compound & space group & case & method & result \\
\hline
Pd$_2$AgSb(110) slab & Fm-3m & 9.1 Å thick & mBEEF & work function φ 4.67 eV \\
YPtAg & - & (010) slab, ca. 14 Å thick, in the ordered crystal's own setting & TM & DOS near E$_F$ (about ±0.2 eV) 0.493 states/eV per atom \\
La2Pt3Zn4In & P-4m2 & - & N12 & DOS near E$_F$ (about ±0.4 eV) 0.586 states/eV per atom \\
Ag$_8$Cu & - & (100) slab, approx. thickness: 9 Å, orientation: {731} (parent cubic basis) & DFT (r2SCAN) & work function φ 4.14 eV \\
Zr3InC & Cmcm & Sn substituting for In, 1 in 6 & r2SCAN+SOC & substitution energy E$_{sub}$ -0.61 eV \\
LiAuS$_2$ & C2/m & - & PET-OMat-S (machine-learned potential) & B$_0$ 37 GPa \\
BaMgCu & P-62m & - & PET-OMAD-S (machine-learned potential) & elastic modulus C$_{44}$ 18.81 GPa; highest zone-center phonon frequency of the computed cell 209.3 cm^-1; Poisson's ratio (Voigt–Reuss–Hill average) 0.377 \\
La$_2$AuGe(110) slab & P4/mmm & 5.1 Å thick & DFT (r2SCAN) & mean NN distance 3.042 Å; slab thickness between the outermost nuclei 2.851 Å; shortest interatomic distance d$_{min}$ 3.002 Å \\
Rb2TeSe2 & Cmc21 & (110) surface, 12.7 Å film & DFT (LDA) & electron affinity 2.83 eV \\
Y$_4$Ge$_2$N(001) slab & I4/mmm & 7.5 Å thick & hybrid DFT (HSE06) & DOS near E$_F$ (about ±0.2 eV) 0.629 states/eV per atom \\
Nb5Si3 & Fmmm & Mn substituting for Si (site 2 of 3), 1 in 12 & r2SCAN+rVV10 & DOS near E$_F$ (about ±0.4 eV) 0.398 states/eV per atom; spin polarization around the Fermi energy -8.19 %; total spin moment m$_s$ of the cell 3.85 μ_B; maximum site-projected spin moment 3.225 μ_B \\
FePt$_4$Ni$_3$ & I4/mmm & point defect V$_{Fe}^{0}$, relative to the pure elements, supercell of 32 atoms & DFT (r2SCAN) & formation energy E$_f$ 1.83 eV \\